ωB97M-V//ωB97X-D3(BJ) predicts that the oxidative addition IrCl(CO)2(g) + H2(g) → IrH2Cl(CO)2(g) (remark: this method missed its lab check on transition metals' reaction enthalpies) has a reaction Gibbs free energy (T = 200 °C, p = 1 bar) of -26.3 kJ/mol, a reaction Gibbs free energy (T = 300 °C, p = 1 bar) of -13.7 kJ/mol and a reaction Gibbs free energy (T = 400 °C, p = 1 bar) of -1.2 kJ/mol.